Lu3BiO6 [R-3]
functional: GGA-PBEsol
calculated energy gap: 2.69 eV

GeAs4STe6 [P-3m1], (0001) biaxial strain, ε∥ = +1.5%, ε⊥ = 0
functional: r2SCAN0
calculated energy gap: 1.00 eV